Computed values

PBE run on NiPtMg4Li2 [R-3m], neutral missing lithium atom, supercell of 32 atoms finished: average nearest-neighbor outward relaxation at the defect site = -0.113 angstrom, max. displacement of host atoms = 0.142 angstrom
HSE06@PBE run on HfS3 [P2_1/m], 2D slab, 2L finished: E_vac − E_VBM = 6.45 eV
SevenNet-l3i5 (machine-learned potential) run on PtPd5La9 [P1] finished: polycrystalline transverse sound velocity = 0.750 km s⁻¹, Debye temperature Θ_D from the average sound velocity = 83.47 K
PET-OMAD-S (machine-learned potential) run on ordered In0.25Ga0.75Sb [P-43m] finished: K_0 = 48 GPa
MS2 run on BiPO4 [Cmcm], (001) surface, 10.8 Å film (remark: doubtful: it includes the strain energy of another functional's geometry) finished: surface energy = 0.39 J/m^2
PBEsol run on ordered Ge1.5Sn1.5N4 [C2], neutral hydrogen interstitial, supercell of 28 atoms finished: max. displacement of host atoms = 0.162 angstrom
PBE run on YLaO3(010) surface [C2/m], 3.8 Å thick film finished: calculated minimum direct band gap = 2.901 eV
PBE+D3 run on Si6CN7 [Pm], far pair (remark: doubtful: it includes the strain energy of another functional's geometry) finished: defect pairing energy (negative when pairing is favourable) = -0.057 eV
HSE06@PBE run on quartz (SiO2) [P3_221], (0001) face, 9.1 Å thick film finished: CBM depth below vacuum = 4.23 eV; vs measured: SiO2 (amorphous): electron affinity 0.9 eV (300 K, approximate)
vdW-DF2 run on NiLiO6I(11-20) surface [P312], 9.9 Å thick film finished: E_vac − E_VBM = 7.43 eV
r2SCAN run on Ge5Si [P3m1], P substituting for Si (site 2 of 2), 1 in 6 finished: calculated E_gap (HOMO-LUMO) = 0.000 eV
PBEsol run on Mo [Im-3m] finished: D(E) averaged from about 0.4 eV below to about 0.4 eV above E_F = 0.641 states/eV per atom
LDA run on Ga2In2SSe3 [P3m1], substitutional mercury impurity at the gallium site (next to 1 Ga and 3 Se), 1/8 substitution finished: calculated max. energy gap near E_F = 0.321 eV, calculated E_gap (HOMO-LUMO) = 0.000 eV
rev-vdW-DF2 run on MoSeTe [P-3m1], 2D slab, 3L (remark: doubtful) finished: E_vac − E_VBM = 4.38 eV
r2SCAN+rVV10 run on BiTlTe2, (11-20)-oriented film, thickness ≈ 11 Å, Sc substituted for the outermost Bi finished: CBM depth below vacuum = 4.07 eV
r2SCAN+D4 run on InGa2AlO6 [Cm] (remark: doubtful: the cell and its end members may not have kept one structure) finished: excess enthalpy over a mechanical mixture of Cm Ga3AlO6 and Cm In3AlO6 = -9.452 meV per atom
PBE run on NiPt2Co [Pmmm] finished: ν (Hill average) = 0.297, longitudinal sound velocity v_l (polycrystalline) = 4.767 km s⁻¹, polycrystalline transverse sound velocity = 2.559 km s⁻¹, Debye temperature Θ_D from the average sound velocity = 357.9 K
PBEsol run on Y3Sc4N7 [C2/m], substitutional manganese impurity at the scandium site (site 1 of 2), 1/12 substitution finished: unit-cell edge length a = 10.83 angstrom, lattice parameter b = 3.280 angstrom, c = 9.786 angstrom, average bond length at the dopant site (6 nearest neighbors) = 2.174 angstrom, lattice volume change on a per-atom basis = -1.419 %
HSE06@PBE run on BiSbSeTe2 [Pm], sheet, 1 layer (remark: doubtful) finished: CBM depth below vacuum = 4.18 eV
PBEsol run on GaInAsSb(11-20) surface [R3m], 8.8 Å thick film finished: CBM depth below vacuum = 3.87 eV
MACE-MPA-0 (machine-learned potential) run on Cd2ZnMg9O12 [C2/m] finished: formation energy from the elements = -2.40 eV per atom
PBE run on CuPt-type In0.5Al0.5P finished: V/N = 23.5 A^3/atom
HSE06@PBE run on scheelite-type HfGeO4 finished: calculated band-gap energy = 5.98 eV
PBE run on FeMnP2(010) surface [Pmn2_1], 15.5 Å thick film (remark: doubtful: it includes the strain energy of another functional's geometry) finished: surface energy = 2.55 J/m^2